First-principles data

With DFT-LDA, we obtain for Ir2Pd [I4/mmm] (-4.5% uniaxial strain along [001]) (remark: without LO-TO splitting) a highest zone-center phonon of 231 cm⁻¹.